DFT results

monoclinic LiBiP2O7 (space group P2_1, no. 4) was studied in r²SCAN, where its EFG V_zz (Li) equals -0.113 ×10²¹ V/m², its electric field gradient asymmetry η at the lithium nucleus equals 0.75, its Li quadrupolar coupling magnitude equals 0.109 MHz, its position of the highest-frequency peak in the lithium NQR spectrum equals 0.059 MHz, its EFG V_zz (Bi) equals -19.8 ×10²¹ V/m² and its electric field gradient asymmetry η at the bismuth nucleus equals 0.51.
Within r2SCAN+rVV10, orthorhombic NiBi3 (space group Pnma, no. 62) is found to have a plasma energy of 3.32 eV, a root-mean-square Fermi velocity of 4.98 ×10⁵ m/s, a product of resistivity and mean free path of 23.8 ×10⁻¹⁶ Ω m², a minimum unscreened plasma frequency of 2.38 eV, a maximum plasma frequency of 4.24 eV and a best-axis ρλ of 16.1 ×10⁻¹⁶ Ω m².
Within r2SCAN with spin–orbit coupling, monoclinic Cu2Cd3Br8 (space group C2/m, no. 12) is found to have a r2SCAN E_g w/ SOC of 1.76 eV.
Within r²SCAN, cubic PtIn7GeO8 (space group F-43m, no. 216) is found to have a Pt 5d electron count per atom (filled states) of 8.9, a platinum 5d band centre (filled states only, Fermi level at zero) of -4.41 eV, an In 5s electron count per atom (filled states) of 0.9, an indium 5s band centre (filled states only, Fermi level at zero) of -5.91 eV, an In 5p electron count per atom (filled states) of 1.1 and an indium 5p band centre (filled states only, Fermi level at zero) of -4.92 eV.
Within r²SCAN, tetragonal NbMnAl2 (space group P4/mmm, no. 123) is found to have an interband contribution to ε_2 at 0.5 eV of 52, an interband contribution to ε_2 at 0.75 eV of 43, an interband contribution to ε_2 at 1 eV of 39, an interband contribution to ε_2 at 1.25 eV of 30, an interband contribution to ε_2 at 1.5 eV of 24 and an interband contribution to ε_2 at 2 eV of 20.
Within r2SCAN+rVV10, rhombohedral As2SeS2 (space group R-3m, no. 166) is found to have an As 4s electron count per atom (filled states) of 1.9, a DOS-weighted average of E − E_VBM over occupied As 4s states of -10.30 eV, an As 4p electron count per atom (filled states) of 2.6, a Se 4p electron count per atom (filled states) of 4.4, a DOS-weighted average of E − E_VBM over occupied Se 4p states of -2.92 eV and a S 3p electron count per atom (filled states) of 4.3.
tetragonal V2Mo3Ru (space group I4_1/amd, no. 141) was studied in r²SCAN, where its density of states at the Fermi level equals 0.62 per eV per atom.
Within r2SCAN+rVV10 shifted to the HSE06 gap, monoclinic Na2Tl3Br5 (space group C2/m, no. 12) is found to have an optical absorption edge at 1 μm⁻¹ (direct transitions only) of 3.57 eV, a calculated blueshift of the absorption onset from the bandgap of 0.40 eV, an optical absorption edge at 10 μm⁻¹ (direct transitions only) of 3.84 eV, a direct absorption coefficient at 589 nm of 0.00 per μm and a theoretical maximum power conversion efficiency of a 0.5 μm thick solar cell from direct absorption of 1.1 %.
Within r2SCAN+rVV10, monoclinic C7H7CuINO2 (space group P2_1/c, no. 14) is found to have a mean Bader atomic volume of nitrogen of 13.0 Å³, a mean Bader atomic volume of hydrogen of 5.7 Å³, a mean Bader atomic volume of copper of 14.3 Å³, a mean Bader atomic volume of carbon of 9.3 Å³, a mean Bader atomic volume of oxygen of 18.0 Å³ and a mean Bader atomic volume of iodine of 41.7 Å³.
orthorhombic PbPtO2 (space group Imma, no. 74) was studied in r²SCAN, where its valence-band separation E_v1 − E_v2 equals 1.72 eV.
Within r²SCAN, monoclinic Ni3Rh (space group C2/m, no. 12) is found to have an abs. cross section per particle volume (small sphere in water, 400–700 nm) of 11 μm²/μm³ and an abs. cross section per particle volume (small sphere in water, 700–1350 nm) of 2.9 μm²/μm³.
triclinic Mg(HF)2(AsF6)2 (space group P-1, no. 2) was studied in r2SCAN+rVV10, where its average volume per atom equals 12 Å^3/atom.
Within HSE06, orthorhombic RbNb3O6(TeO3)2 (space group Pbcm, no. 57) is found to have a calculated minimum direct band gap of 3.94 eV, a calculated E_g (with SOC) of 3.85 eV and a calculated lowest direct bandgap including spin-orbit interaction of 3.94 eV.
orthorhombic La4Pt2Bi (space group Cmcm, no. 63) was studied in r²SCAN, where its Bi 6s electron count per atom (filled states) equals 1.6, its bismuth 6s band centre (filled states only, Fermi level at zero) equals -10.68 eV, its Bi 6p electron count per atom (filled states) equals 3.7 and its bismuth 6p band centre (filled states only, Fermi level at zero) equals -2.17 eV.
Within r²SCAN, tetragonal RuPd8 (space group I4/mmm, no. 139) is found to have a spontaneous magnetization of 0.48 T and an electron spin polarisation at ε_F of -45 %.
Within r²SCAN, orthorhombic LaYPd3 (space group Cmcm, no. 63) is found to have a L* (CIELAB colour) of 74, a CIELAB a* (+ red, − green) of -2, a CIELAB b* (+ yellow, − blue) of -3 and a metric chroma C*_ab of 4.